| crystal | case | functional | remark | result |
|---|---|---|---|---|
| adsorbed Rh(acac)(CO)2 → adsorbed Rh(acac)(CO) + adsorbed CO on Rh(211) pre-covered by CH3 at 5.6 nm⁻² | 1.78 nm² cell, acac: acetylacetonate | RPBE//rev-vdW-DF2 | the reactant is unbound in this method, so this means little | activation energy from the adsorbed reactant 0.04 eV |
| Ni2Al3(10-11) surface reaction AlH2(N(CH3)3) → AlH2 + N(CH3)3 (Al termination, all species adsorbed) | - | RPBE//rev-vdW-DF2 | only an estimate, as no saddle converged | activation energy from the adsorbed reactant 0.57 eV |
| dissociation of adsorbed SiH2 into adsorbed SiH and H on the Si/Ti-terminated Ti5Si3(0001) surface | - | r2SCAN+rVV10//rev-vdW-DF2 | the same calculation in rev-vdW-DF2 missed its lab check; run without spin, with rev-vdW-DF2's change with spin added; the program warned about an electronic state; the barrier may be too low, as DFT didn't follow the whole path | activation energy from the adsorbed reactant 0.35 eV |
| CHC(ads) → C2(ads) + H(ads) on tetragonal MoSi2(110) (Mo/Si termination) | - | rev-vdW-DF2 | this method missed its lab check | activation energy from the adsorbed reactant 1.03 eV |
| reaction TaCp(CO)2* → TaCp(CO)* + CO* on N-terminated ε-TaN(10-11) | - | r2SCAN+rVV10//rev-vdW-DF2 | the same calculation in rev-vdW-DF2 missed its lab check; a pose with a barely broken bond is lower | activation energy from the adsorbed reactant 0.07 eV |
| surface reaction CHNH2_ads → NH2_ads + CH_ads on Mo5Si3(110), Si termination | - | RPBE//rev-vdW-DF2 | - | activation energy from the adsorbed reactant 0.87 eV |
| bond scission of adsorbed CHC that gives C2* and H* on iridium (100) | - | RPBE//rev-vdW-DF2 | - | activation energy from the adsorbed reactant 1.40 eV |
| reaction Al(CH3CH(CH2)CH3)2(MeCp)* → Al(CH3CH(CH2)CH3)2* + (MeCp)* on Al-terminated D023-ZrAl3(110) | - | RPBE//rev-vdW-DF2 | the reactant is unbound in this method, so this means little; the top lies below the separated reactants or products | activation energy from the adsorbed reactant -0.14 eV |
| reaction TiCpCl3* → TiCl3* + (Cp)* on Si-terminated C54-TiSi2(111) precovered with 13.9 H per nm² | simulation cell of 1.36 nm² in the surface plane | RPBE//rev-vdW-DF2 | the surface itself rearranges; may include a further rebuilding of the surface; the path may rise further; a lower path may have been missed; only an estimate, as no saddle converged; the reactant is unbound in this method, so this means little | activation energy from the adsorbed reactant 2.24 eV |
| reaction ScCp2Cl* → ScCp2* + Cl* on Al/Sc-terminated Al3Sc(111) precovered with 10.3 H per nm² | simulation cell of 2.03 nm² in the surface plane | RPBE//rev-vdW-DF2 | the reactant is unbound in this method, so this means little | activation energy from the adsorbed reactant 0.76 eV |
| surface reaction Al(CH2CHCH2)(C2H5)2_ads → Al(CH2CHCH2)(C2H5)_ads + C2H5_ads on NiAl(100), Al termination | - | r2SCAN+rVV10//rev-vdW-DF2 | the same calculation in rev-vdW-DF2 missed its lab check | activation energy from the adsorbed reactant 0.56 eV; apparent activation barrier, referenced to the gas-phase reactant -2.36 eV |
| dissociation of adsorbed SiF3CH3 into adsorbed SiF2CH3 and F on the Co/Si-terminated CoSi2(110) surface | - | RPBE//rev-vdW-DF2 | the reactant is unbound in this method, so this means little | activation energy from the adsorbed reactant 1.42 eV |